Calculated properties

orthorhombic MnCrO4 in Cmmm, substitutional nitrogen impurity at the oxygen site (next to 1 Cr and 2 Mn), sublattice concentration 1/16; PBEsol; a-axis length: 6.207 angstrom; b-axis length: 6.227 angstrom; c-axis lattice parameter: 2.840 angstrom; mean distance between the dopant and its 3 nearest neighbours: 1.847 angstrom; atomic volume change ΔΩ/Ω_0: 0.097 %
tetragonal AlZr2 in I4/mcm, (101) surface, 12.7 Å thick; r2SCAN; workfunction: 3.62 eV
ferroelectric NaNO2, substitutional phosphorus impurity at the oxygen site, sublattice concentration 1/16; r2SCAN; substitution energy: 3.69 eV
CdHg3Te4 in Pmm2, neutral Hg vacancy (site 2 of 4), 32-atom cell; PBEsol; average outward displacement of the defect's nearest neighbors: -0.278 angstrom; maximum host-atom displacement Δr_max: 0.324 angstrom
trigonal LuLa3O6 in P3m1, (11-20) surface, 3.9 Å thick; PBE; valence band maximum below the vacuum level: 4.23 eV
rhombohedral ordered PbS0.5Se0.5 in R-3m; PBEsol; calculated HOMO-LUMO energy gap ΔE_HL: 0.173 eV
rhombohedral TiSrO3 in R3m, substitutional vanadium impurity at the titanium site, 14.3% V-doped; PBEsol (remark: doubtful); M_tot per cell: 0.997 Bohr magnetons
ordered Al0.5Ga0.5Se, freestanding sheet; LAK (remark: doubtful: it includes the strain energy of another functional's geometry); ΔE_mix vs. isostructural 2D GaSe and 2D AlSe: -17.05 meV/atom